{"formula": "ordered W0.5Mo0.5O2", "sg": "Cmmm", "xc": "TPSS", "density of states within about 0.2 eV of the Fermi energy [states/eV per atom]": 0.295}
{"formula": "In4NP3", "sg": "R3m", "case": "+2% equibiaxial strain in (0001)", "xc": "r2SCAN", "E_strained − E_unstrained [meV per atom]": 8.240, "avg. in-plane stress (+ = tension) [GPa]": 2.793}
{"formula": "Al4AsSb3", "sg": "P-4m2", "case": "+1% uniaxial strain along [100]", "xc": "LDA", "E_strained − E_unstrained [meV per atom]": 0.730, "tension-positive uniaxial stress [GPa]": 0.854}
{"formula": "SbF3", "sg": "Ama2", "case": "under an applied pressure of 0.5 GPa", "xc": "HSE06+D3", "calculated minimum vertical band gap [eV]": 6.144}